- tetragonal Pb2SnSiP4 (I-4): SCAN0 computed minimum direct band gap 1.456 eV
- ZnAl2SnN4 (Pm): HSEsol computed minimum direct band gap 2.050 eV
- orthorhombic InAlS2Se (Cmc21): DD-r²SCANH computed minimum direct band gap 3.224 eV
- CaTl2I4 (C2/m): GW (G0W0 from r²SCAN) computed minimum direct band gap 4.693 eV
- tetrabasic lead sulfate (Pb5SO8), +2% biaxial strain in the (001) plane, other dimensions held: mTASK computed minimum direct band gap 4.029 eV
- hexagonal SnSSe (P63mc), +3% biaxial strain in the (0001) plane: GW (G0W0 from PBE) computed minimum direct band gap 1.370 eV
- triclinic C3S8 (P-1): M05 computed minimum direct band gap 3.260 eV
- C6H10O3 (P32), at 6 GPa: HSE06+D3(BJ) computed minimum direct band gap 6.154 eV
- Mo3WSe8 (P-6m2): HSE06+D3(BJ) computed minimum direct band gap 1.737 eV
- rhombohedral SnBiSe3 (R-3), +1.6% biaxial strain in the (0001) plane, other dimensions held: HSE06+D3 computed minimum direct band gap 0.585 eV, strain energy Es 4.059 meV/atom, mean in-plane normal stress in the tension-positive convention 1.376 GPa
- monoclinic Sn2H2Cl4 (P21/c): r2SCAN computed minimum direct band gap 3.745 eV
- InAl3Te4 (P63mc): HSE06+D3(BJ) computed minimum direct band gap 1.986 eV, median energy of optical excitations 4.764 eV
- tetragonal CsNa2NbO4 (I-42m): DD-RSH-CAM computed minimum direct band gap 7.468 eV
- stannite Cu2CdSiTe4 (I-42m), -3% biaxial strain in the (100) plane: PBEsol computed minimum direct band gap 0.336 eV
- monoclinic NaHfPO5 (C2/c): HSE06 computed minimum direct band gap 6.460 eV
- monoclinic GeH3BCl5AsSi (P21/m), at 1 GPa: rVV10 computed minimum direct band gap 2.225 eV